First-principles data

VP2O7 (Fdd2), at 300 kelvin; r²SCAN+U; wavenumber below which vibrational modes carry 50% of the heat current 73 cm-1; wavenumber below which vibrational modes carry 90% of the heat current 434 cm-1
ZnCdMg2O4 (I-42m), at 300 kelvin; r²SCAN; wavenumber below which vibrational modes carry 50% of the heat current 67 cm-1; wavenumber below which vibrational modes carry 90% of the heat current 239 cm-1
Cu3Au-type Cu3Pd, at 600 kelvin; r²SCAN; wavenumber below which vibrational modes carry 50% of the heat current 95 cm-1; wavenumber below which vibrational modes carry 90% of the heat current 170 cm-1
AlAgTeSe (I212121), at 300 kelvin; r²SCAN+rVV10; wavenumber below which vibrational modes carry 50% of the heat current 31 cm-1; wavenumber below which vibrational modes carry 90% of the heat current 121 cm-1
SnCrPdO6 (P42nm), at 600 kelvin; r²SCAN; wavenumber below which vibrational modes carry 50% of the heat current 91 cm-1; wavenumber below which vibrational modes carry 90% of the heat current 212 cm-1
NbCoBa2O6 (I4/mmm), at 300 kelvin; r²SCAN+U; wavenumber below which vibrational modes carry 50% of the heat current 91 cm-1; wavenumber below which vibrational modes carry 90% of the heat current 260 cm-1
YRhTe (F-43m), at 300 K; r²SCAN; wavenumber below which vibrational modes carry 50% of the heat current 77 cm-1; wavenumber below which vibrational modes carry 90% of the heat current 122 cm-1
ZnNd2BaO5 (I4/mcm), at 600 kelvin; r²SCAN; wavenumber below which vibrational modes carry 50% of the heat current 55 cm-1; wavenumber below which vibrational modes carry 90% of the heat current 235 cm-1
samarium oxysulfide (P-3m1), at 600 kelvin; r²SCAN; wavenumber below which vibrational modes carry 50% of the heat current 69 cm-1; wavenumber below which vibrational modes carry 90% of the heat current 148 cm-1
Al2CuSi2O7F2 (Pnma), at 600 kelvin; r²SCAN; wavenumber below which vibrational modes carry 50% of the heat current 76 cm-1; wavenumber below which vibrational modes carry 90% of the heat current 268 cm-1
ordered CdTe0.2S0.8 (R3m), at 300 kelvin; r²SCAN+rVV10; wavenumber below which vibrational modes carry 50% of the heat current 39 cm-1; wavenumber below which vibrational modes carry 90% of the heat current 95 cm-1
Ga2Cu2Te3S (C2), at 600 kelvin; r²SCAN+rVV10; wavenumber below which vibrational modes carry 50% of the heat current 37 cm-1; wavenumber below which vibrational modes carry 90% of the heat current 71 cm-1
ordered Sr0.5Ca0.5Te (R-3m), at 600 kelvin; r²SCAN+rVV10; wavenumber below which vibrational modes carry 50% of the heat current 55 cm-1; wavenumber below which vibrational modes carry 90% of the heat current 93 cm-1
MoCr2Si6 (C222), at 600 K; r²SCAN; wavenumber below which vibrational modes carry 50% of the heat current 137 cm-1; wavenumber below which vibrational modes carry 90% of the heat current 293 cm-1
AlSr3Sb3 (Cmce), at 300 kelvin; r²SCAN+rVV10; wavenumber below which vibrational modes carry 50% of the heat current 31 cm-1; wavenumber below which vibrational modes carry 90% of the heat current 82 cm-1
K2LiMnO4 (C2/m), at 300 K; r²SCAN+U; wavenumber below which vibrational modes carry 50% of the heat current 58 cm-1; wavenumber below which vibrational modes carry 90% of the heat current 165 cm-1